Compound  Space group  System  Theory  Remark  Energy relative to the R3 order with 100% unlike pairs [meV/atom]
K2ScTlCl6  R3  R3 order with 80% unlike pairs  HSE06 hybrid DFT  -  -2.173
KYIn2Cl6  R3  R3 order with 70% unlike pairs  WC  doubtful: it includes the strain energy of another functional's geometry  1.282